First-principles data

| Formula | Symmetry | System | Functional | Remark | Result |
|---|---|---|---|---|---|
| orthorhombic In3ZrHf2 (010) | Cmmm, #65 | film thickness 13.1 Å | SOGGA | doubtful: it includes the strain energy of another functional's geometry | surface energy γ 1.6 J/m^2 |
| monoclinic Co5MnPdFe2 | Cm, #8 | - | PET-OMat-S (machine-learned potential) | - | bulk modulus B 98 GPa |